Computed values

AlAsO4 [F-43m]
functional: DFT (r2SCAN)
lowest zone-center optical phonon frequency (negative if imaginary): -113.1 cm^-1

Cu2ZnSnSe3S [#8], on the lattice of Cu2CdSnSe3S
functional: DFT (PBEsol)
lowest zone-center optical phonon frequency (negative if imaginary): 64.04 cm^-1

Mn6InGaC2 [#225], +2% uniaxial strain along [001]
functional: DFT (PBEsol)
lowest zone-center optical phonon frequency (negative if imaginary): 100.5 cm^-1

AlB2-type hafnium diboride, +0.75% biaxial strain in the (10-10) plane
functional: PET-MAD-S 1.6 (machine-learned potential)
lowest zone-center optical phonon frequency (negative if imaginary): 409.5 cm^-1